Calculated properties

With ωB97X-D3(BJ), we obtain for gaseous PS⁻ (triplet, anion of: phosphorus monosulfide) an interatomic distance d(P-S) of 1.985 Å.